compound & symmetry & system & method & remark & result \\
\hline
Ag & Fm$\bar{3}$m & freestanding 1.19 nm thick membrane with (111) surface orientation, made, 5 atomic layers thick, [10$\bar{1}$] transport direction, T = 300 K & r2SCAN meta-GGA & not checked against measurements & G$_{ball}$/W 14.1 G₀/nm; conductance per unit cross-section in the ballistic limit 0.922 ×10¹⁵ S/m²; ballistic G/A as a fraction of the bulk value 1.02; conductivity relative to bulk at the same constant relaxation time 0.976 \\
MoP & P-6m2 & free-standing 1.43 nm thick (0001) film, 9 atomic layers, both faces Mo-terminated, 300 K, current along [11-20] & RPBE on rescaled r2SCAN geometries & not checked against measurements & G$_{ball}$/W 11.1 G₀/nm; conductance per unit cross-section in the ballistic limit 0.598 ×10¹⁵ S/m²; ballistic G/A as a fraction of the bulk value 0.990; conductivity relative to bulk at the same constant relaxation time 0.592 \\
NbAs & I4$_1$md & freestanding 1.18 nm thick membrane with (001) surface orientation, made, 8 atomic layers thick, inequivalent surfaces, Nb-terminated top covered by an ordered hydrogen overlayer at 8.3 atoms nm⁻², T = 300 K, current ∥ the less conductive in-plane ⟨100⟩ axis & RPBE on rescaled r2SCAN geometries & not checked against measurements; functionals differ widely on its moments & G$_{ball}$/W (ΔE$_F$ = -0.2 eV) 5.28 G₀/nm; G$_{ball}$/W (ΔE$_F$ = -0.1 eV) 4.63 G₀/nm; G$_{ball}$/W (ΔE$_F$ = +0.1 eV) 3.38 G₀/nm; G$_{ball}$/W (ΔE$_F$ = +0.2 eV) 1.81 G₀/nm \\
Co & P6$_3$/mmc & freestanding 1.19 nm thick membrane with (0001) surface orientation, made, 6 atomic layers thick, [1$\bar{1}$00] transport direction, T = 300 K & RPBE on rescaled PBEsol geometries & not checked against measurements; a lower magnetic state may have been missed & G$_{ball}$/W (ΔE$_F$ = -0.2 eV) 16.1 G₀/nm; G$_{ball}$/W (ΔE$_F$ = -0.1 eV) 15.5 G₀/nm; G$_{ball}$/W (ΔE$_F$ = +0.1 eV) 18.6 G₀/nm; G$_{ball}$/W (ΔE$_F$ = +0.2 eV) 19.1 G₀/nm \\